First-principles data

revTPSS run on ordered Zn0.5Hg0.5Ba2CuO4 (#139) (remark: doubtful: it includes the strain energy of another functional's geometry) finished: mixing enthalpy with respect to P4/mmm HgBa2CuO4 and P4/mmm ZnBa2CuO4 = 0.986 meV/atom